r2SCAN meta-GGA run on BeMg3SeTeS2 (Cm, monoclinic) finished: formation energy = -1.3 eV per atom
DFT-LDA run on Sc3ZrSb2 (P-4m2) finished: formation energy = -0.8 eV per atom
r2SCAN meta-GGA run on NaAlH2 (Cmcm, orthorhombic) finished: formation energy = -0.2 eV per atom
SG4 run on AuAlS2 (R-3m, rhombohedral) finished: formation energy = -0.7 eV per atom
DFT-LDA run on SrSnN2 (I-42d, tetragonal) (remark: doubtful: it includes the strain energy of another functional's geometry) finished: formation energy = -0.6 eV per atom
r2SCAN meta-GGA run on Ti3In (Pm-3n, cubic) finished: formation energy = -0.2 eV per atom
PBEsol+D3(BJ) run on ZnIn3AsTe4 (P1) finished: formation energy = -0.2 eV per atom
DFT-LDA run on LaAu5Zn (I-4m2, tetragonal) finished: formation energy = -0.5 eV per atom
MACE-MPA-0 (machine-learned potential) run on Ba2CdBi2 (Cmc21, orthorhombic) finished: formation energy = -0.8 eV per atom
r2SCAN+SOC run on ordered Cd0.5Hg0.25Zn0.25Te (Pm, monoclinic) (remark: doubtful: it includes the strain energy of another functional's geometry) finished: formation energy = -0.5 eV per atom
r2SCAN meta-GGA run on Cu2HgSiSe2Te2 (Fmm2, orthorhombic) finished: formation energy = -0.2 eV per atom
MS-B86bl run on ZrV2N (P4/nmm, tetragonal) finished: formation energy = -0.8 eV per atom
r2SCAN meta-GGA run on BeSnPAs (I212121, orthorhombic) finished: formation energy = -0.3 eV per atom
r2SCAN meta-GGA run on MoNAs (C2/m, monoclinic) finished: formation energy = 0.0 eV per atom
mBEEF run on CuC4N3 (Ima2, orthorhombic) (remark: doubtful: it includes the strain energy of another functional's geometry) finished: formation energy = 0.3 eV per atom
DFT (PBEsol) run on Sc2AlN3 (P-3m1, trigonal) finished: formation energy = -1.8 eV per atom
vdW-DF3-opt2 run on PdAg3 (Pm-3m, cubic) finished: formation energy = -0.1 eV per atom
r2SCAN meta-GGA run on ZrSbSe (Immm, orthorhombic) finished: formation energy = -1.1 eV per atom
AM05 run on TiMo2Si2C5 (R3m, rhombohedral) (remark: doubtful: it includes the strain energy of another functional's geometry) finished: formation energy = 0.1 eV per atom
MACE-MPA-0 (machine-learned potential) run on Li2CaCd2Te4 (C2/m, monoclinic) finished: formation energy = -0.8 eV per atom
r2SCAN meta-GGA run on InScB2N4 (I-42m) finished: formation energy = -0.5 eV per atom
r2SCAN meta-GGA run on CuAgIn2S2Se2 (P1, triclinic) finished: formation energy = -0.6 eV per atom
HSE06 hybrid DFT run on CaMg3Ge8 (R-3m) finished: formation energy = -0.1 eV per atom
r2SCAN meta-GGA run on ditin trisulfide (R-3m, rhombohedral) (remark: doubtful: it includes the strain energy of another functional's geometry) finished: formation energy = -0.4 eV per atom [experiment: Sn2S3 (Pnma): formation enthalpy -63 kcal/mol (298 K)]
SevenNet-l3i5 (machine-learned potential) run on ZnInAlSeTe3 (P1, triclinic) finished: formation energy = -0.5 eV per atom
r2SCAN meta-GGA run on RuAsO4 (I41md) finished: formation energy = -1.2 eV per atom
optB86b-vdW run on RbBaSrTlI6 (R3, rhombohedral) (remark: doubtful: it includes the strain energy of another functional's geometry) finished: formation energy = -1.8 eV per atom
HSE06 hybrid DFT run on Cd2Zn (C2/m, monoclinic) finished: formation energy = 0.0 eV per atom
DFT-LDA run on Cd2Mg2SeTe3 (P3m1) (remark: doubtful: it includes the strain energy of another functional's geometry) finished: formation energy = -0.7 eV per atom
r2SCAN+rVV10 run on LaZn2Al2 (I4/mmm, tetragonal) finished: formation energy = -0.5 eV per atom
r2SCAN-L run on HfTa3C4 (Cmmm, orthorhombic) finished: formation energy = -0.8 eV per atom
HSE06 hybrid DFT run on CaCuMnGe2 (I-4m2, tetragonal) finished: formation energy = -0.4 eV per atom